According to hybrid DFT (HSE06), Ba-doped tetragonal (P42/nmc) Hf$_{0.5}$Zr$_{0.5}$O$_{2}$ with Ba on 6.25% of cation sites and compensating vacancies on 3.12% of O sites (relaxed lattice parameters and positions (zero stress), one Hf$_{15}$Zr$_{15}$Ba$_{2}$O$_{62}$ SQS, no configurational averaging) (remark: not checked against measurements; the tetragonal cell is distorted, and is tetragonal only on average) has an average high-frequency dielectric constant ε$_{∞}$ of 4.49.

At the DFT (LDA) level, Hf$_{0.5}$Zr$_{0.5}$O$_{2}$:Mn (Pca2₁, 6.25% cation-site substitution, 3.12% of O sites vacant for charge balance) (relaxed lattice parameters and positions (zero stress), one Hf$_{15}$Zr$_{15}$Mn$_{2}$O$_{62}$ SQS, no configurational averaging) (remark: not checked against measurements) shows an average high-frequency dielectric constant ε$_{∞}$ of 5.39.

At the r2SCAN+rVV10 level, tetragonal P42/nmc Hf$_{0.5}$Zr$_{0.5}$O$_{2}$ with Ti substituting 6.25% of the cations (on a (001) polar-phase template at -3% epitaxial strain, in its own energetically favored orientation, one Hf$_{15}$Zr$_{15}$Ti$_{2}$O$_{64}$ quasirandom configuration) (remark: not checked against measurements; the tetragonal cell is distorted, and is tetragonal only on average) shows an average high-frequency dielectric constant ε$_{∞}$ of 4.97.

At the r2SCAN+rVV10 level, Pca2₁ HfO$_{2}$ with Sc on 9.38% and P on 9.38% of the cation sites (relaxed lattice parameters and positions (zero stress), one Hf$_{26}$Sc$_{3}$P$_{3}$O$_{64}$ SQS, no configurational averaging) (remark: not checked against measurements) shows an average high-frequency dielectric constant ε$_{∞}$ of 4.51.

According to DFT (PBEsol), polar orthorhombic (Pca21) ZrO2 with Ce on 9.38% of the cation sites (stress-free, one quasi-random Zr29Ce3O64 cell) (remark: not checked against measurements) has an average high-frequency dielectric constant ε$_{∞}$ of 5.75.

At the DFT (r2SCAN) level, Ga-doped tetragonal (P42/nmc) ZrO$_{2}$ with Ga on 6.25% of cation sites and compensating vacancies on 1.56% of O sites (on a (111) polar-phase template at -1% epitaxial strain, in its own energetically favored orientation, one Zr$_{30}$Ga$_{2}$O$_{63}$ quasirandom configuration) (remark: not checked against measurements) shows an average high-frequency dielectric constant ε$_{∞}$ of 4.98.

At the DFT (r2SCAN) level, Hf$_{0.5}$Zr$_{0.5}$O$_{2}$ in the polar orthorhombic Pca2_1 structure with Y replacing 3.12% and Ga replacing 3.12% of the cations, charge-balanced by vacancies on 1.56% of the O sites (relaxed lattice parameters and positions (zero stress), one Hf$_{15}$Zr$_{15}$YGaO$_{63}$ SQS, no configurational averaging) (remark: not checked against measurements) shows an average high-frequency dielectric constant ε$_{∞}$ of 4.81.

At the DFT (LDA) level, La,Ga-codoped m-ZrO$_{2}$ (P21/c), 3.12% La and 3.12% Ga per cation site, compensating V_O on 1.56% of O sites (relaxed lattice parameters and positions (zero stress), one Zr$_{30}$LaGaO$_{63}$ SQS, no configurational averaging) (remark: not checked against measurements) shows an average high-frequency dielectric constant ε$_{∞}$ of 5.26.

At the r2SCAN+rVV10 level, polar orthorhombic (Pca21) ZrO2 with Sc on 9.38% of the cation sites and V on 9.38% of the cation sites (stress-free, one quasi-random Zr26Sc3V3O64 cell) (remark: not checked against measurements) shows an average high-frequency dielectric constant ε$_{∞}$ of 5.28.

At the r2SCAN+rVV10 level, monoclinic P21/c ZrO$_{2}$ with 18.8% cation-site Fe doping and 4.69% of O sites vacant for charge compensation (relaxed lattice parameters and positions (zero stress), one Zr$_{26}$Fe$_{6}$O$_{61}$ SQS, no configurational averaging) (remark: not checked against measurements; an electronic state is unsure) shows an average high-frequency dielectric constant ε$_{∞}$ of 5.06.

At the DFT (LDA) level, tetragonal (P42/nmc) ZrO2 with Lu on 6.25% of the cation sites and compensating vacancies on 1.56% of the O sites (clamped to the polar phase's (001) plane at -2% biaxial strain, in its own lowest orientation, one quasi-random Zr30Lu2O63 cell) (remark: not checked against measurements) shows an average high-frequency dielectric constant ε$_{∞}$ of 5.53.

At the r2SCAN+rVV10 level, tetragonal (P42/nmc) Hf0.5Zr0.5O2 with Cd on 3.12% of the cation sites and compensating vacancies on 1.56% of the O sites (stress-free, one quasi-random Zr16Hf15CdO63 cell) (remark: not checked against measurements) shows an average high-frequency dielectric constant ε$_{∞}$ of 4.91.

At the DFT (PBEsol) level, Hf$_{0.5}$Zr$_{0.5}$O$_{2}$:Dy (Pca2₁, 12.5% cation-site substitution, 3.12% of O sites vacant for charge balance) (relaxed lattice parameters and positions (zero stress), one Hf$_{14}$Zr$_{14}$Dy$_{4}$O$_{62}$ SQS, no configurational averaging) (remark: not checked against measurements) shows an average high-frequency dielectric constant ε$_{∞}$ of 5.16.

According to r2SCAN+rVV10, ZrO$_{2}$:Ga (Pca2₁, 12.5% cation-site substitution, 3.12% of O sites vacant for charge balance) ((001) film, equibiaxial strain 0%, one SQS realization, cell contents Zr$_{28}$Ga$_{4}$O$_{62}$) (remark: not checked against measurements; the polar phase is strongly distorted) has an average high-frequency dielectric constant ε$_{∞}$ of 4.87.

At the DFT (PBEsol) level, monoclinic (P21/c) Hf$_{0.5}$Zr$_{0.5}$O$_{2}$ where Y occupies 3.12% of the cation sites and H occupies 1.56% of the anion sites (relaxed lattice parameters and positions (zero stress), one Zr$_{16}$Hf$_{15}$YO$_{63}$H SQS, no configurational averaging) (remark: not checked against measurements) shows an average high-frequency dielectric constant ε$_{∞}$ of 5.11.

At the DFT (PBEsol) level, monoclinic (P21/c) HfO2 with In on 6.25% of the cation sites and compensating vacancies on 1.56% of the O sites (stress-free, one quasi-random Hf30In2O63 cell) (remark: not checked against measurements) shows an average high-frequency dielectric constant ε$_{∞}$ of 4.92.

At the hybrid DFT (HSE06) level, tetragonal P42/nmc HfO$_{2}$ with Ce substituting 9.38% of the cations (relaxed lattice parameters and positions (zero stress), one Hf$_{29}$Ce$_{3}$O$_{64}$ SQS, no configurational averaging) (remark: not checked against measurements) shows an average high-frequency dielectric constant ε$_{∞}$ of 4.59.

At the r2SCAN+rVV10 level, Ca-doped tetragonal (P42/nmc) ZrO$_{2}$ with Ca on 3.12% of cation sites and compensating vacancies on 1.56% of O sites (on a (111) polar-phase template at +3% epitaxial strain, in its own energetically favored orientation, one Zr$_{31}$CaO$_{63}$ quasirandom configuration) (remark: not checked against measurements; the tetragonal cell is distorted, and is tetragonal only on average) shows an average high-frequency dielectric constant ε$_{∞}$ of 4.95.

According to DFT (PBEsol), ZrO$_{2}$:Sb (Pca2₁, 18.8% cation-site substitution, 4.69% of O sites vacant for charge balance) (relaxed lattice parameters and positions (zero stress), one Zr$_{26}$Sb$_{6}$O$_{61}$ SQS, no configurational averaging) (remark: not checked against measurements) has an average high-frequency dielectric constant ε$_{∞}$ of 5.85.

According to DFT (LDA), La-doped tetragonal (P42/nmc) ZrO$_{2}$ with La on 12.5% of cation sites and compensating vacancies on 3.12% of O sites (on a (001) polar-phase template at -2% epitaxial strain, in its own energetically favored orientation, one Zr$_{28}$La$_{4}$O$_{62}$ quasirandom configuration) (remark: not checked against measurements) has an average high-frequency dielectric constant ε$_{∞}$ of 5.47.

According to DFT (LDA), tetragonal (P42/nmc) Hf0.5Zr0.5O2 with Be on 9.38% of the cation sites and compensating vacancies on 4.69% of the O sites (stress-free, one quasi-random Zr15Hf14Be3O61 cell) (remark: not checked against measurements; the tetragonal cell is distorted, and is tetragonal only on average) has an average high-frequency dielectric constant ε$_{∞}$ of 5.10.

According to hybrid DFT (HSE06), monoclinic (P21/c) ZrO2 with Tb on 6.25% of the cation sites and compensating vacancies on 1.56% of the O sites (stress-free, one quasi-random Zr30Tb2O63 cell) (remark: not checked against measurements) has an average high-frequency dielectric constant ε$_{∞}$ of 4.44.

According to DFT (r2SCAN), tetragonal P42/nmc ZrO$_{2}$ with Te substituting 6.25% of the cations (relaxed lattice parameters and positions (zero stress), one Zr$_{30}$Te$_{2}$O$_{64}$ SQS, no configurational averaging) (remark: not checked against measurements) has an average high-frequency dielectric constant ε$_{∞}$ of 5.17.

According to DFT (PBEsol), (Y, Nb) co-doped monoclinic HfO$_{2}$ (P21/c) with 6.25% Y and 6.25% Nb on the cation sites (relaxed lattice parameters and positions (zero stress), one Hf$_{28}$Y$_{2}$Nb$_{2}$O$_{64}$ SQS, no configurational averaging) (remark: not checked against measurements) has an average high-frequency dielectric constant ε$_{∞}$ of 5.05.